Task: estimate the LDA result for ScGaN2 (space group P3m1, trigonal) (at 1.5 GPa).
Answer: mh* (harmonic average over directions) 2.336 m₀

Task: estimate the SG4 result for CrMoB8 (space group Pmn21, orthorhombic) (at 8 GPa).
Answer: density of states within about 0.4 eV of the Fermi energy 0.109 states/eV per atom

Task: estimate the HSE06+D3 result for Kr (krypton) (space group P63/mmc, hexagonal) (+2% strain along the [1-100] axis, no transverse cell relaxation).
Answer: lowest zone-centre optic mode frequency (negative when imaginary) 16.60 1/cm

Q: What does HSE06+D3(BJ) give for C14H12N2O4 (space group P-1, triclinic) (at 1.5 GPa) (remark: doubtful: the cell's symmetry or starting geometry may have kept it from a lower structure)?
A: The theoretical minimum vertical band gap is 3.826 eV and the mh* (harmonic average over directions) is 2.433 m₀.

Q: What does PET-OMat-S (machine-learned potential) give for CoIrAgAl3 (space group I4/mmm, tetragonal)?
A: The incompressibility is 140 GPa.

Q: What does SCAN+rVV10 give for GeSi6C3 (space group R3m, rhombohedral) (at 3 GPa) (remark: doubtful: the cell's symmetry or starting geometry may have kept it from a lower structure)?
A: The density of states within about 0.2 eV of the Fermi energy is 0.270 states/eV per atom.

Task: estimate the PBEsol result for BaCoSe2O8 (space group R-3, rhombohedral) (120° spiral spin structure).
Answer: largest atomic spin magnetic moment 2.467 μ_B and relative energy vs. the run started with all spins parallel 2.681 meV per Co atom

Q: What does PET-MAD-S 1.6 (machine-learned potential) give for FrRb2Ag3Sb2 (space group R-3m)?
A: The incompressibility is 19 GPa.

Q: What does PBEsol+DMFT give for HfNbMoS6 (space group R3, rhombohedral) (remark: not the ground state)?
A: The max. long-lived d moment (PM state) is 1.517 μ_B and the maximum instantaneous local moment of a d shell is 2.242 μ_B.

Q: What does PBEsol give for Al2TiO5 (space group Pnnm) (at 10 GPa)?
A: The theoretical electronic band gap is 3.78 eV.

Task: estimate the PBEsol result for La3Cu4Sn4 (space group I-43m, cubic).
Answer: density of states within about 0.4 eV of the Fermi energy 0.621 states/eV per atom

Task: estimate the r²SCAN result for Pd6Se (space group R-3m, rhombohedral).
Answer: cell volume per atom 15.4 Å^3/atom